an O vacancy near the interface of monoclinic HfO2(001) on amorphous SiO2, 2.2 Å into the amorphous SiO2 from interface 1, total charge 0, reaction: Si-Si + H2O → Si-OH + H-Si; r2SCAN+rVV10 (remark: one path at one site in one model; an end point may not be fully relaxed; may include a change elsewhere in the stack; not checked against measurements); ΔE_IS vs. neutral site + H₂O(g) -0.46 eV; formation energy of the final state from the neutral site and gas-phase H₂O -1.52 eV
intact In–O bond close to the interface between amorphous SiO₂ and the amorphous InGaZnO₄ beneath it (model 2), 0.2 Å into the amorphous SiO2 from interface 2, total charge 0, reaction: In-O + H2O → In-OH + H-O; RPBE (remark: one path at one site in one model; the bonds that change differ from those named; the reactants have a lower arrangement; not checked against measurements); ΔE_IS vs. neutral site + H₂O(g) 0.65 eV
a regular Si-Si bond near the interface of SiO2 on Si(001) (model 2), 1.9 Å into the Si from interface 1, total charge 0, reaction: Si-Si + H2O → Si-OH + H-Si; HISS (remark: one path at one site in one model; not checked against measurements); ΔE_IS vs. neutral site + H₂O(g) -0.02 eV; apparent reaction barrier measured from the isolated neutral site and gaseous H₂O 1.95 eV; formation energy of the final state from the neutral site and gas-phase H₂O -0.58 eV